According to r2SCAN+U, triclinic Tl2NiGeO5 in P-1 has a volume of 14 Å³ per atom.
At the r2SCAN level, a (11-23) slab of rhombohedral Cr6CN3 in R3 shows a surface energy of 1.7 J/m².